NiPtSi2 [P21/m], (011) surface, slab: large | r2SCAN | E$_{ads}$(H) from r2SCAN: -0.826 eV
WGe2 [Pnma], (102) surface | r2SCAN | E$_{ads}$(H) from r2SCAN: -0.43 eV | E$_{ads}$(N) from r2SCAN: -1.15 eV | r²SCAN adsorption energy difference ΔE_H* − ΔE_N*: 0.716 eV